DFT results

At the DFT-PBEsol level, ZrHfS4 (space group P-4m2) shows a volume of 19.9 Å³ per atom.